Task: estimate the r2SCAN+rVV10 result for Rb3ScPu2S6 (space group C2/m).
Answer: largest local spin moment inside an integration sphere 4.72 Bohr magnetons